Calculated properties

formula	symmetry	theory	volume [Å³ per atom]
NaSbO2(OH)2	Pnc2	r2SCAN+rVV10	9.8